DFT results

compound & symmetry & case & theory & remark & result \\
\hline
(0001) face of ruthenium with 25% of its hcp hollows filled by oxygen in a 2×2 superstructure & - & C atom (bonded to 3 H and Si; C-Si 1.87 Å; one of 3 alike) of intact adsorbed SiMe4, adsorbate coverage of 0.99 per nm² & PBEsol ΔSCF on r²SCAN+rVV10 geometries & its lab check passed, but had no case like this; the hole is probably overscreened in this small cell & core-level C 1s binding energy (from the Fermi level, calibrated to one measured line) 283.80 eV \\
wurtzite aluminium nitride & - & Ta dopant on an Al site, lowest-energy configuration for each charge state & r2SCAN meta-GGA & not checked against measurements & lowest principal value of the elastic dipole (positive if it expands the crystal) (charge 0) 3.8 eV; middle principal value of the elastic dipole (positive if it expands the crystal) (charge 0) 12.7 eV; highest principal value of the elastic dipole (positive if it expands the crystal) (charge 0) 12.7 eV \\
TaCl3* → TaCl2* + Cl* on the N-terminated ε-TaN(10-11) surface & - & - & harmonic transition-state theory on r²SCAN+rVV10//rev-vdW-DF2 & the same calculation in rev-vdW-DF2 missed its lab check on barriers & log10 of the forward rate constant in s⁻¹ (200 °C) 9.5; log10 of the forward rate constant in s⁻¹ (300 °C) 10.0; log10 of the forward rate constant in s⁻¹ (400 °C) 10.3; log10 of the backward rate constant in s⁻¹ (300 °C, per site at unit coverages) 5.3; log10 of the reaction probability per collision from the gas (300 °C) 0.0 \\
In-Zn-O in the amorphous phase (In:Zn at. ratio 1:3) & - & In atom (bonded to 5 O; to 6 O without the defect; 3.61 Å from the defect) at an O vacancy holding one H (charge -1; as H on metal; the missing O was bonded to 1 In and 3 Zn; nearest metals Zn at 1.5 Å, Zn at 2.0 Å, Zn at 2.1 Å, In at 2.1 Å and In at 3.5 Å) & LAK on r²SCAN geometries & such values missed their lab check, which had only other elements; a learned potential made the glass; it may ionize in a larger cell; metals trap two of the electrons, and in HSE06 such forms are almost never as stable as charge +1 & quadrupole coupling C_Q of ¹¹⁵In 284 MHz \\
CHCC_ads on tungsten (110) & - & - & optB88-vdW//rev-vdW-DF2 & the same calculation in rev-vdW-DF2 missed its lab check & formation energy (against CH4(g) and H2(g)) 2.59 eV \\
clean MgO(100) & - & Cl atom (bonded to Zr, and to Mg of the surface; one of 4 alike) of intact adsorbed ZrCl4, adsorbate coverage of 0.71 per nm² & HSE06 ΔSCF on r²SCAN+rVV10 geometries & its lab check passed, but had no case like this; a bond of the surface opens & core-level Cl 2p3/2 binding energy (from the vacuum level of the adsorbate-free surface, calibrated to one measured line) 203.42 eV \\
In-Ga-Zn oxide (amorphous, 1:4:1 metal atomic ratio) & - & O atom (bonded to 2 Ga and 1 Zn; 2.77 Å from the defect) at an O vacancy holding two H (charge 0; as two H on metals; the missing O was bonded to 1 In and 2 Ga; nearest metals Ga at 2.1 Å, Ga at 2.4 Å, In at 2.5 Å, Ga at 2.9 Å and Ga at 3.3 Å) & HSE06 on r²SCAN geometries & such values missed their lab check; a learned potential made the glass; the sign means little, as η is near 1 & quadrupole coupling C_Q of ¹⁷O 5.19 MHz \\
amorphous InGaZnO4 with a surface OH density of 6.9 nm⁻² & - & Cl atom (in Cl4HOSi2; bonded to Si; one of 4 alike) of the adsorbed product of the step O-Si(SiCl3)Cl2* + H2O → O-Si(SiCl3)Cl(OH)* + HCl (earlier: Si2Cl6 binds at O-H and loses Cl as HCl; SiCl3 = trichlorosilyl), adsorbate coverage of 0.86 per nm² & PBEsol ΔSCF on r²SCAN+rVV10 geometries & its lab check passed, but had no case like this; one small patch, and a learned potential made the glass; the surface is metastable, as it has a lower form; the product may have lower forms & core-level Cl 2p3/2 binding energy (from the vacuum level of the adsorbate-free surface, calibrated to one measured line) 205.03 eV \\
gaseous POF & - & name: fluorooxophosphorus & ωB97X-D3(BJ) & - & Hirshfeld charge on the P atom 0.45 e; Hirshfeld charge on the O atom -0.32 e; Hirshfeld charge on the F atom -0.13 e \\
Al on Ti's site in a stack of monoclinic HfO2(001) between Ti3AlC(001) electrodes & - & in the outermost electrode layer at interface 1, site coordinated by 4 Al, 1 C and 1 O, areal density 7.5×10¹³ cm⁻² & r2SCAN meta-GGA & one site in one model; not checked against measurements & formation energy at the electrode's Fermi level (against fcc Al and hcp Ti) 1.12 eV \\
GeSi3 & P-4m2, tetragonal & vanadium dopant on a Ge site, alloy with ordered site occupancies & r²SCAN with HSE06 band edges & less sure for a partly filled d or f shell; this method missed its lab check & transition level above valence band (0/-1) 0.21 eV; transition level below conduction band (0/-1) 0.71 eV \\
In-Ga-Zn oxide (amorphous, 2:1:2 metal atomic ratio) & - & In atom (neighbours O at 2.09, 2.14, 2.17, 2.18, 2.29 and 2.29 Å; nearest metal Ga at 3.10 Å; 4.94 Å from the defect) at an O vacancy (charge +1; the missing O was bonded to 1 In, 1 Ga and 1 Zn; nearest metals Ga at 1.9 Å, Zn at 2.1 Å, Zn at 2.6 Å, In at 3.0 Å and Ga at 3.7 Å) & LAK on r²SCAN geometries & not checked against measurements; a learned potential made the glass; the isotropic part lacks core polarization; this form is never the stable one in HSE06 & isotropic ¹¹⁵In hyperfine coupling 69.7 MHz; principal ¹¹⁵In hyperfine value (smallest in size) 66.2 MHz; principal ¹¹⁵In hyperfine value (middle in size) 66.5 MHz; principal ¹¹⁵In hyperfine value (largest in size) 76.2 MHz \\
polar orthorhombic (Pca21) Hf0.5Zr0.5O2 with Ca on 3.12% of the cation sites and compensating vacancies on 1.56% of the O sites & - & (001) film at +2% biaxial strain, one quasi-random Zr16Hf15CaO63 cell, uniform polarization reversal with oxygen crossing the cation planes, through Pbcm & DFT-LDA & not checked against measurements & switching barrier 143.9 meV per formula unit; energy of the reversed state relative to the start, with the dopants left in place 0.4 meV per formula unit; spontaneous polarization (half the charge switched along c) 66.7 μC/cm² \\
OH-terminated amorphous Al2O3 (7.2 OH nm⁻²) & - & reaction Si(nPr)Cl3 → Si(nPr)Cl2* + Cl* (Si(nPr)Cl3 = trichloro(propyl)silane), supercell area of 1.11 nm² & HSE06-D3(BJ)//r²SCAN+rVV10 & r2SCAN+rVV10 missed its lab check on barriers; includes a surface proton's move; one patch of a glass that a learned potential made; the slab has a lower form & activation barrier (from the adsorbed state) 0.94 eV \\
adsorption structure of WCl6 on bare, non-hydroxylated m-ZrO2(-111) & - & adsorbed as the whole molecule, 0.75 per square nanometre & HSE06-D3//r²SCAN+rVV10 & not checked against measurements; at best metastable, as a reacted form is lower in r2SCAN+rVV10; a bond of the surface opens & adsorption energy (negative if bound) -2.31 eV \\
wurtzite GaN with Ca on 8.33% of the cation sites and Si on 8.33% of the cation sites & - & stress-free, one quasi-random Ga40Ca4Si4N48 cell & r²SCAN+rVV10 & - & effective coordination number of N 3.7; mean bond length of N 1.928 Å \\
AuInY & P-62m, hexagonal & r²SCAN geometry & LAK + Boltzmann transport with a constant mean free path & not checked against measurements & transverse orbital magnetoresistance Δρ/ρ (averaged over three axes, with field times mean free path at 100 T nm) 1.2 %; transverse orbital magnetoresistance Δρ/ρ (averaged over three axes, with field times mean free path at 1000 T nm) 34 %; longitudinal orbital magnetoresistance Δρ/ρ (averaged over three axes, with field times mean free path at 100 T nm) 0.58 %; longitudinal orbital magnetoresistance Δρ/ρ (averaged over three axes, with field times mean free path at 1000 T nm) 12 % \\
gaseous SnH3(tBu) & - & name: (tert-butyl)trihydridotin & ωB97M-V without VV10//ωB97X-D3(BJ) & - & dipole moment 0.92 D \\
gaseous CBr3 & - & - & PBE0-D3(BJ) & - & dipole moment 0.19 D; HOMO energy -6.39 eV; theoretical HOMO-LUMO gap 3.74 eV; zero-point energy 14.8 kJ/mol; standard entropy at 298 K 337 J/(mol K); harmonic wavenumber of the strongest infrared band 793 cm-1 \\
CHCO(ads) → CH(ads) + CO(ads) on Mo(111) & - & - & harmonic transition-state theory on optB88-vdW//rev-vdW-DF2 & the same calculation in rev-vdW-DF2 missed its lab check on barriers & log10 of the forward rate constant in s⁻¹ (200 °C) 8.2; log10 of the forward rate constant in s⁻¹ (300 °C) 9.1; log10 of the forward rate constant in s⁻¹ (400 °C) 9.7; log10 of the backward rate constant in s⁻¹ (300 °C, per site at unit coverages) 9.7 \\
O2(ads) on the mixed Mo–Si termination of tetragonal MoSi2(110) & - & - & rev-vdW-DF2 & some starts fell apart, so it may be short-lived & zero-point energy change on adsorption 0.05 eV; net Bader charge on the adsorbate -1.25 e; work function change on adsorption (one adsorbate per 1.25 nm²) 0.37 eV; highest harmonic wavenumber of the adsorbate 716 cm-1 \\
gas-phase dissociative ionization e⁻ + Ge(allyl)Cl3 → GeCl3⁺ + allyl + 2 e⁻ & - & - & r²SCAN-D4//ωB97X-D3(BJ) & not checked against measurements & thermochemical threshold energy at 0 K 10.92 eV \\
gaseous Sn(iPr)(NMe2)3 & - & name: tris(dimethylamido)(isopropyl)tin & ωB97M-V//ωB97X-D3(BJ) & - & root-mean-square radius of the extra electron's orbital in the relaxed anion 2.3 Å \\
[Zr(NH2O)(OH)(H2O)5]2+ in water & - & distorted dodecahedral, singlet, ligand bound by 1 O on N and 1 amine N; ligand, in any protonation state: hydroxylamine & B3LYP-D4/C-PCM with no outer waters & - & O-H bond length of the most positive H 0.972 Å; zero-point energy 440.1 kJ/mol; coordination number of Zr 8 \\
rearranged MnOCl⁺ → MnO + Cl⁺ (gas phase) & - & - & ωB97M-V//ωB97X-D3(BJ) & not checked against measurements; a ground state's spin is unsure & dissociation energy at 0 K 6.97 eV \\
single Br atom adsorbed on a suspended 2H-MoS2 monolayer & - & - & rev-vdW-DF2 & not checked against measurements & binding energy of the free neutral atom to the sheet (positive if bound) 0.81 eV \\
4H-carborundum & P63mc, hexagonal & B dopant on a Si site paired with an As dopant on a Si site, lowest-energy configuration for each charge state & r2SCAN meta-GGA & not checked against measurements & relaxation volume (charge 0) -4.4 Å³; slope of the formation energy with tensile biaxial strain in the (001) plane (charge 0) 117 meV/%; slope of the formation energy with tensile strain under uniaxial stress along [100] (charge 0, minimum over orientations) 47 meV/%; slope of the formation energy with tensile strain under uniaxial stress along [100] (charge 0, maximum over orientations) 48 meV/% \\
polar Pca2₁ phase of HfO2 with 3.12 cat.% Sc and H on 1.56% of anion sites & - & no applied stress, one SQS realization with cell contents Hf31ScO63H & r²SCAN+rVV10 & not checked against measurements & Hill bulk modulus 227 GPa; Hill shear modulus 119 GPa \\
(101) face of alpha-cristobalite SiO2 carrying 4.9 hydroxyls per square nanometre as single silanols & - & N atom (in a molecule with no bond to the surface; bonded to 2 C; accepting an H bond from O) of intact adsorbed pyridine, adsorbate coverage of 0.61 per nm² & PBEsol ΔSCF on r²SCAN+rVV10 geometries & not checked against measurements & core-level N 1s binding-energy shift (relative to N bonded to 2 C in gaseous pyridine) 0.44 eV \\
gas-phase addition of HCl to MoOCl3 to form Mo(OH)Cl4 & - & - & r²SCAN-D4//ωB97X-D3(BJ) & not checked against measurements & activation enthalpy at 298 K (from separated reactants, doublet path) 29.4 kJ/mol \\
two-atom system of uncharged Na and Ga in free space & - & lowest electronic state identified & scalar-relativistic r²SCAN & - & energy of the next electron configuration found above the lowest (1.5 Å apart) 0.63 eV; energy of the next electron configuration found above the lowest (1.6 Å apart) 0.51 eV; energy of the next electron configuration found above the lowest (1.8 Å apart) 0.22 eV; energy of the next electron configuration found above the lowest (2 Å apart) 0.08 eV; energy of the next electron configuration found above the lowest (2.2 Å apart) 0.36 eV; energy of the next electron configuration found above the lowest (2.4 Å apart) 0.40 eV \\
H3PO4-mediated Si–N bond cleavage in the SiH(OH)2-NHSiH3 cluster model of SiN_x in water & - & microsolvated by 3 extra waters, 1 mol/L etchant, associative route & ωB97M-V/C-PCM//B3LYP-D4 & this method missed its lab check; the change with temperature is unreliable; ωB97M-V's Si-N barriers are far below those from measured etch rates & log10 of the Eyring rate per bond in s⁻¹ (80 °C, 1 mol/L of etchant) 3.7; log10 of the Eyring rate per bond in s⁻¹ (160 °C, 1 mol/L of etchant) 3.3 \\